Computed values

compound	symmetry	case	method	remark	result
wurtzite GaN	-	(F$_{\mathrm{N}}$ + Li$_{\mathrm{Ga}}$) complex, charge +1, spin 1/2, about Cs symmetry, nucleus: F with 1 Li at 2.07 Å and 3 Ga at 2.13 to 2.26 Å, part of the defect, 3.42 Å from the atom with the most spin	PBEsol on HSE06 geometries	-	net spin on the atom (in its Voronoi cell) 0.001 electrons
ferroelectric o-phase (Pca21) Hf$_{0.5}$Zr$_{0.5}$O$_2$ (111) layer between two grounded Ru (0001) contacts	-	film 6 cation planes thick, ordered alloying, hcp Ru at the film's in-plane lattice constant, sharp monodomain, cubic fluorite reference for P, Nb monolayer substituting the top electrode's film-side first plane, polarization pointing from the top interface toward the bottom	PBEsol on r²SCAN+rVV10 geometries	not checked against measurements	out-of-plane electric field in the film (negative if it opposes the polarization) 6.4 MV/cm
fully passivated Si(100)-2×1 with one NH$_2$ on each dimer atom along one side of the row and one H on each along the other	-	band of the skeletal bend at N bonded to two C and Hf (mixed with the skeletal bend at Hf bonded to five N; 3 modes per cell) at the reacting site after the step N-H* + Hf(NEtMe)4 → N-Hf(NEtMe)3* + HNEtMe, 1.2 nm² surface cell	r²SCAN+rVV10	not checked against measurements; the product may have lower forms	infrared intensity (per cell, field normal to the surface) 16 km/mol
dried non-crystalline SiO$_2$ with strained, surface-exposed Si and free OH at an areal density of 1.4 nm⁻²	-	N atom (bonded to 2 H and C, and to Si of the surface; donating an H bond to O) of intact adsorbed (3-aminopropyl)triethoxysilane, coverage = 0.69/nm2	r²SCAN ΔSCF on r²SCAN+rVV10 geometries	not checked against measurements; one small patch, and a learned potential made the glass; the surface is metastable, as it has a lower form	core-level N 1s binding-energy shift (relative to N bonded to 2 H and C in gaseous APTES) 2.39 eV; initial-state part of the N 1s shift (relative to N bonded to 2 H and C in gaseous APTES) 3.51 eV; final-state (screening) part of the N 1s shift (relative to N bonded to 2 H and C in gaseous APTES) -1.12 eV
interface model of orthorhombic Hf$_{0.5}$Zr$_{0.5}$O$_2$(100) on a-SiO$_2$	-	O atom (bonded to 2 Hf at 2.06 to 2.59 Å and 2 Zr at 2.07 to 2.15 Å; 2.8 Å from the defect's centre; 2.9 Å into the orthorhombic Hf0.5Zr0.5O2 from the interface) at an O vacancy (charge +1; spin moment 1 μB; 4.5 Å into the orthorhombic Hf0.5Zr0.5O2 from the interface) in a stack	PBEsol ΔSCF on HSE06 geometries	atoms' shifts narrowly missed their lab check; one small model of the interface; the alloy is an ordered stand-in; the mean of any spin-split line	core-level O 1s binding-energy shift (relative to the mean line inside the orthorhombic Hf0.5Zr0.5O2 without the defect) 0.31 eV
elementary step H$_2$O* → OH* + H* on the Si-precovered (15.8 per nm²) Si-terminated PtSi(011) surface, axes b < a < c	-	supercell area of 1.58 nm²	harmonic transition-state theory on rev-vdW-DF2	this method missed its lab check on clean surfaces' barriers; the surface itself rearranges; the search may have missed a lower arrangement of the layer	log10 of the forward rate constant in s⁻¹ (200 °C) 12.5; log10 of the forward rate constant in s⁻¹ (300 °C) 12.5; log10 of the forward rate constant in s⁻¹ (400 °C) 12.5; log10 of the reaction probability per collision from the gas (300 °C) -1.1
α-Al$_2$O$_3$	-	(Si$_{\mathrm{Al}}$ + Zr$_{\mathrm{Al}}$) complex, charge -1, spin 1/2, about C1 symmetry, nucleus: Si with 3 O at 1.74 to 1.76 Å, part of the defect, 2.5 Å from the atom with the most spin	HSE06	this charge is never the stable one; the isotropic part lacks core polarization	principal ²⁹Si hyperfine value (smallest in size) 85.4 MHz; principal ²⁹Si hyperfine value (middle in size) 89.4 MHz; principal ²⁹Si hyperfine value (largest in size) 90.3 MHz
H at an interstitial site in amorphous Ga-Zn oxide (Ga:Zn = 1:1 at. ratio)	-	simulation cell of 162 atoms, sample ID 1, Fermi level at the conduction band bottom, energies vs. ½H$_2$	HISS	a learned potential made the glass; not checked against measurements; includes a lasting rearrangement of the glass	formation energy at the most stable site (charge -1, as a hydroxyl beside two trapped electrons) -0.35 eV
clean strained Si(001)-(2×1), ε$_∥$ = +1.5%	-	reaction Bi (second layer) + Si (top layer) → Bi (top layer) + Si (second layer) (direct exchange between the top two layers; the two bonded atoms swap places directly, with no adatom or vacancy to help), 2.44 nm² supercell	r²SCAN+rVV10	not checked against measurements; a bare dimer is flat rather than buckled in some state; on this stretched face a flat dimer may be lower	activation barrier (from an intermediate) 0.85 eV; reverse barrier 2.03 eV
zinc blende InP	F$\bar{4}$3m	(Mg$_{\mathrm{In}}$ + P$_{\mathrm{In}}$) complex, charge-state-specific ground-state geometry	DD-r²SCAN	-	relaxation volume (charge -1, Fermi level at the valence band top) -14.4 Å³; relaxation volume (charge -1, Fermi level at the conduction band bottom) -28.5 Å³; slope of the formation energy with tensile biaxial strain in the (001) plane (charge -1, Fermi level at the valence band top, minimum over orientations) 54 meV/%; slope of the formation energy with tensile biaxial strain in the (001) plane (charge -1, Fermi level at the valence band top, maximum over orientations) 60 meV/%; slope of the formation energy with tensile strain under uniaxial stress along [110] (charge -1, Fermi level at the valence band top, minimum over orientations) -4 meV/%; slope of the formation energy with tensile strain under uniaxial stress along [110] (charge -1, Fermi level at the valence band top, maximum over orientations) 64 meV/%
Sn on Ga's site with added H near the interface of amorphous Al2O3 on β-Ga2O3(-201)	-	β-Ga$_2$O$_3$, 0.5 Å from interface 1	HSE06	one site in one model; not checked against measurements	binding energy (positive if bound) relative to interstitial H 4.3 Å into the β-Ga2O3 (Fermi level at the VBM of β-Ga2O3) 0.10 eV; binding energy (positive if bound) relative to interstitial H 4.3 Å into the β-Ga2O3 (Fermi level at mid-gap of β-Ga2O3) 0.10 eV
surface reaction CH$_3$CHCC_ads → CH$_3$CCC_ads + H_ads on CoSi$_2$(110), Co/Si termination	-	-	harmonic transition-state theory on rev-vdW-DF2	this method missed its lab check on barriers	log10 of the forward rate constant in s⁻¹ (200 °C) 7.4; log10 of the forward rate constant in s⁻¹ (300 °C) 8.4; log10 of the forward rate constant in s⁻¹ (400 °C) 9.2; log10 of the backward rate constant in s⁻¹ (300 °C, per site at unit coverages) 7.0